AlH(CH₃)₂ adsorbed on an Al/Ni-terminated NiAl(110) slab already carrying 2.4 dmap per nm² (1.64 nm² cell, dmap: 1-dimethylamino-2-propoxide) was studied in rev-vdW-DF2 (remark: the layer rearranges into a higher form than its reference, and a lower one may exist; an adsorbed state may be short-lived; the layer has a lower arrangement that the search missed), where its net Bader charge on the adsorbate equals 0.23 e, its work function change on adsorption equals 0.37 eV and its highest harmonic wavenumber of the adsorbate equals 3026 cm-1.
Within r²SCAN+rVV10, HNMe2 adsorbed on hydroxylated tetragonal SrTiO3(001), SrO-ended, with 3.3 OH that bridge two Sr and 3.3 lattice OH per nm² (non-dissociative adsorption, θ = 0.83 nm⁻²) (remark: the real surface's reconstruction is left out; the surface is metastable, as it has a lower form) is found to have a net Bader charge on the adsorbate of -0.02 e and a vacuum level shift on adsorption of -0.17 eV.
Within rev-vdW-DF2, NH₂ adsorbed on the Mo(321) surface with 2.4 preadsorbed Cp ligands per nm² (surface cell area 1.67 nm²) (remark: the layer rearranges into a lower form than its reference) is found to have a net Bader charge on the adsorbate of -0.53 e, a work function change on adsorption of -0.10 eV and a highest harmonic wavenumber of the adsorbate of 3407 cm-1.
Within r²SCAN+rVV10, adsorption of HCOOH on bare hexagonal La₂O₃(0001) (non-dissociative adsorption, θ = 0.83 nm⁻²) (remark: at best metastable, as a reacted form is lower in r2SCAN+rVV10; a bond of the surface opens) is found to have a net Bader charge on the adsorbate of -0.24 e and a vacuum level shift on adsorption of -0.07 eV.